Computed values

OSeTa4, ultrathin sheet by GGA-PBE (remark: doubtful) => E_vac − E_F 3.69 eV
S2SnTe2Zr, ultrathin sheet, biaxial in-plane strain ε = +0.75% by GGA-PBE (remark: doubtful) => E_vac − E_F 5.09 eV
nickel(II) selenide (NiSe), ultrathin sheet, biaxial in-plane strain ε = +1% by PBE+SOC => E_vac − E_F 4.50 eV
Hf2S2Se4Ta, ultrathin sheet by r²SCAN => E_vac − E_F 5.05 eV
AsCrS4, ultrathin sheet, biaxial in-plane strain ε = +0.75% by GGA-PBEsol (remark: not the ground state) => E_vac − E_F 5.76 eV
HfZrSn2Se8, sheet, +3% biaxial strain in its plane by rSCAN (remark: doubtful) => E_vac − E_F 6.30 eV
titanium(III) oxychloride (TiOCl), ultrathin sheet by BLYP => E_vac − E_F 4.85 eV
Se4TaW, ultrathin sheet by GGA-PBEsol => E_vac − E_F 5.35 eV
FeCoTe2, sheet, +2.25% biaxial strain in its plane by GGA-PBE (remark: doubtful) => E_vac − E_F 3.94 eV
MoS4V, ultrathin sheet by PW91 => E_vac − E_F 5.92 eV
SeTaTe, ultrathin sheet by LDA (remark: doubtful) => E_vac − E_F 5.19 eV
HfPtS2Te2, sheet by optB86b-vdW (remark: doubtful) => E_vac − E_F 4.62 eV